First-principles data

formula  symmetry  system  method  remark  result
cubic La3Al  Pm-3m  structure optimized with r2SCAN  LAK + Boltzmann transport with a constant relaxation time  the same calculation in r2SCAN missed its lab check on Hall coefficients for a constant mean free path; the lattice has imaginary phonons at 295 K in one or more functionals  ordinary Hall effect (OHE) coefficient at 295 K (weak field, negative for electrons) -1.16 ×10⁻¹⁰ m³/C
bare Co(0001) surface  -  reaction Ru(EtCp)2 → C14H17Ru* + H* (by C-H scission; Ru(EtCp)2 = bis(ethylcyclopentadienyl)ruthenium) at a full inhibitor layer of (dimethylamino)trimethylsilane (bound by SiMe3(NMe2) → SiC5H14N* + ½ H2; 2.0 per nm²), less one molecule per cell,, cell footprint 1.47 nm², gas pressure set to 10 Pa  transition-state theory on optB88-vdW//r²SCAN+rVV10  not checked against measurements; the top may be a constrained point on the way into the layer; with estimated vibrations  common logarithm of the forward reaction rate coefficient (per second, from the adsorbed state) at 250 °C 2.1
aqueous half-reaction [Mn(OH)3(H2O)3] + e⁻ ⇌ [Mn(OH)3(H2O)2]⁻ + H2O  -  -  PBE0-D3(BJ)/SMD//B3LYP-D4 with 12 explicit outer waters  the method's mean absolute error on like measurements is 0.19 V  standard half-cell reduction potential versus SHE 0.21 V
hydroxylated α-Al2O3(0001), with 15.3 bridging OH per nm²  -  surface O atom (bonded to Al, and to Mo of the adsorbate; 0.6 Å above the adsorbate-free surface's top heavy atom) beside the adsorbed product of the step O-MoF5* + H2O → O-MoF4(OH)* + HF (earlier: MoF6 binds at O-H and loses F as HF), coverage 0.73 per nm²  r²SCAN on r²SCAN+rVV10 geometries  the product may have lower forms; less sure, as electrons probably drifted into a level that the hole pulls down  atoms-in-molecules (AIM) charge on O with the core vacancy present and its charge counted -0.68 e
CH2 adsorbed on Si0.5Ge0.5(100)-(2×1), with one H on each dimer atom  -  coverage 0.82 per nm², intact  ωB97M-V//r²SCAN+rVV10  not checked against measurements; one random arrangement of the alloy; at best metastable, as a reacted form is lower in r2SCAN+rVV10; a bond of the surface opens  adsorption energy (negative if bound) -3.72 eV
interstitial O in amorphous In2O3  -  at a site where it rests at charge 0 as a peroxide ion, with O bonded to In at 2.12 Å, In at 2.20 Å, and O bonded to In at 2.17 Å, In at 2.21 Å  HISS  a learned potential made the glass; not checked against measurements, and a related check on crystals missed; a single hole may be bound too weakly; one site in one model  (0/-) charge transition level below the CBM 0.05 eV; (-/2-) charge transition level below the CBM 1.20 eV; acceptor ionization energy (0/-) 2.95 eV; (-/2-) charge transition level above the VBM 1.80 eV
δ-Ga  R-3m  r2SCAN structure  PBEsol + Boltzmann transport with a constant relaxation time  the same calculation in r2SCAN missed its lab check on Hall coefficients for a constant mean free path; the mean Hall coefficient's sign depends on the scattering that is assumed  initial slope dρ_H/dB of the ordinary Hall resistivity for B ∥ a at 295 K (negative if electron-like) 0.543 ×10⁻¹⁰ m³/C; ordinary part of the weak-field Hall coefficient at 295 K for H//c (R_H < 0 if electron-like) 1.41 ×10⁻¹⁰ m³/C; ordinary Hall effect (OHE) coefficient averaged over orientations at 295 K (weak field, negative for electrons) 0.832 ×10⁻¹⁰ m³/C
gas-phase dissociative electron attachment e⁻ + Rh(MeCp)(cod) → Rh(MeCp)⁻ + cod  -  cod: 1,5-cyclooctadiene  ωB97M-V//ωB97X-D3(BJ)  not checked against measurements  0 K thermochemical threshold energy 2.96 eV
gas-phase dissociative electron attachment e⁻ + InMe2(NCO) → InMe2⁻ + NCO  -  -  CCSD(T)//ωB97X-D3(BJ)  not checked against measurements  0 K thermochemical threshold energy 2.92 eV
hydrogen interstitial close to the amorphous HfO2/amorphous InGaZn4O7 interface  -  amorphous HfO2 layer, 4.7 Å away from interface 1, bonded to 1 oxygen when the charge is +1 and to 3 hafnium when it is -1  HSE  one site in one model; one charge is only metastable; this method missed its lab check  +1/-1 trap level above the valence band edge of amorphous HfO2 3.82 eV; thermodynamic transition level (+1/-1), energy below the conduction band minimum of amorphous HfO2 1.73 eV
Al(CH2CHCH2) adsorbed on Al/Rh-terminated RhAl(110)  -  -  r²SCAN+rVV10//rev-vdW-DF2  the same calculation in rev-vdW-DF2 missed its lab check  formation energy referenced to solid Al and gas-phase CH4 and H2 1.87 eV
gas-phase ligand exchange Ni(CH2CHCH2)Cp + Al(CH3)3 → Ni(CH2CHCH2)(CH3) + Al(CH3)2Cp  -  -  ωB97M-V//ωB97X-D3(BJ)  not checked against measurements  singlet TS enthalpy at 298 K with respect to the isolated reactants (step 1 of 2) 39.4 kJ/mol
AlF3/α-AlF3(01-12) with one AlF3 unit added  -  reaction Al* + 3 F* + HBr(g) → AlF2Br(g) + HF(g) at the added Al atom (originally bonded to 5 F), cell area 1.92 nm²  ωB97M-V//r²SCAN+rVV10  r2SCAN+rVV10 missed its lab check on which materials etch  net reaction energy per atom removed 3.53 eV
reduced-density amorphous InGaZnO4 (ρ = 5.24 g cm⁻³)  -  O atom (neighbours In at 2.05 Å (which has 5 O), Zn at 2.06 Å (4 O), Zn at 2.06 Å (4 O), Zn at 2.09 Å (4 O)), quenched sample no. 4, free of defects, convolved with a 1 eV broadening function, energies calibrated on the observed peak of ZnO  r²SCAN with half a core hole  not checked against measurements; a learned potential made the glass  O K-edge absorption cross section at the 1st of 2 peaks 1.29 Mb; cross section at the 2nd of 2 maxima in the O K-edge NEXAFS 0.45 Mb
initially bare a-HfO2 with 10.0 HCl adsorbed per nm²  -  cell area 1.20 nm²  r²SCAN+rVV10  a rebuilt layer, which a real surface needn't reach; from a provisional projection; one patch of a glass that a learned potential made  bond-averaged Cl-Hf ICOHP for added Cl atoms with Hf coordination number 1 -4.96 eV; average Cl–Hf ICOBI of added Cl atoms coordinated to 1 Hf 0.83
gas-phase dissociation GeMe2(SiH3) → GeMe2 + SiH3  -  -  ωB97M-V//ωB97X-D3(BJ)  not checked against measurements; a structure keeps a stray imaginary mode  bond dissociation energy at 0 K 1.87 eV
Nb5 cluster on Ru(0001)  -  lowest in energy among the flat-lying isomers  r²SCAN+rVV10  -  shortest Nb-Nb distance in the cluster 2.75 Å; shortest distance to a surface Ru atom 2.34 Å; q_B(cluster) 3.07 e; μ_spin(cluster), Hirshfeld 0.0 μ_B; E_adh, frozen free-cluster reference (positive = bound) 23.30 eV
Si32C16O48H32 supercell representing OSG (SiCOH) with one CH2 bridge per three oxygen bridges  -  reaction Si-C + H2 → Si-H + H-C of one molecule with one Si-C bond, attack at the Si of one SiO2C2 unit, 1.86 Å bond taken as typical, leaving C attached to 2 H and 2 Si at 107°, 110° and 115° to this bond  rev-vdW-DF2 on r²SCAN+rVV10 geometries  barely checked against measurements; the glass is a bond-switching model; other bonds change too; probably about 0.2 eV too low, to judge by coupled cluster on molecules  E(TS) − E(free molecule) − E(empty glass) 2.92 eV; E_TS − E(lowest state of the molecule beside the bond) 2.94 eV
zircon-type HfSiO4  -  ruthenium interstitial (Ru_i), chemical potentials referenced to the elemental phases  HSE  a lower state may be missing; a hybrid suits this metal reservoir poorly; not checked against measurements  formation energy for E_F in the middle of the band gap 5.36 eV; most stable charge state with the Fermi level at midgap 2 e; formation energy in the +4 charge state with the Fermi level at the valence band maximum -3.99 eV; formation energy in the +3 charge state with the Fermi level at the valence band maximum -3.54 eV; formation energy in the +2 charge state with the Fermi level at the valence band maximum -1.85 eV; formation energy in the +1 charge state with the Fermi level at the valence band maximum 2.13 eV
gaseous (SiMe2OMe)2O  -  name: 1,3-dimethoxytetramethyldisiloxane  binary-encounter-Bethe (BEB) theory on Hartree-Fock orbitals with an ωB97M-V threshold  not checked against measurements  electron-impact total ionization cross section (TICS) at 10 eV 0.0123 Å²; electron-impact total ionization cross section (TICS) at 12 eV 0.295 Å²; electron-impact total ionization cross section (TICS) at 15 eV 1.78 Å²; electron-impact total ionization cross section (TICS) at 20 eV 7.28 Å²; electron-impact total ionization cross section (TICS) at 30 eV 16.1 Å²; electron-impact total ionization cross section (TICS) at 50 eV 23.9 Å²
gaseous IrO(OH)2  -  name: dihydroxooxoiridium  B2GP-PLYP-D3(BJ)//ωB97X-D3(BJ)  not checked against measurements  vertical ionization potential 9.18 eV; adiabatic ionization energy 9.05 eV; EA (vertical) 1.30 eV
amorphous In-Ga-Zn oxide (In:Ga:Zn = 4:2:3)  -  O atom (bonded to 1 In and 3 Zn; 3.72 Å from the defect) at an O vacancy holding one H (charge +1; as H on metal; the missing O was bonded to 1 In, 1 Ga and 1 Zn; nearest metals Ga at 1.9 Å, Zn at 2.3 Å, In at 2.6 Å, Zn at 3.0 Å and In at 3.5 Å)  HSE06 on r²SCAN geometries  such values missed their lab check; a learned potential made the glass; the sign means little, as η is near 1  oxygen-17 quadrupolar coupling C_Q -2.08 MHz
hexagonal ZnO  P6_3mc  Ca solute atom at an Zn lattice site near the I2 SF on (0001), net charge 0 e  PBEsol on r²SCAN geometries  not checked against measurements  E_seg at the site nearest the fault plane, negative for binding 0.028 eV; segregation energy at the lowest-energy site near the fault (negative = bound) -0.004 eV
HF adsorbed on the Mo(110)(2×1)-O surface with O in threefold hollows at 1/2 ML  -  undissociated, 0.89 molecules/nm²  vdW-DF2  not checked against measurements; at best metastable, as a reacted form is lower in r2SCAN+rVV10  adsorption energy (negative if bound) -0.36 eV